Calculated properties

r2SCAN meta-GGA predicts that the (11-20) HNiOCl surface [P6_3mc] (6.6 Å film) has a largest spin moment on one atom of 1.654 μB.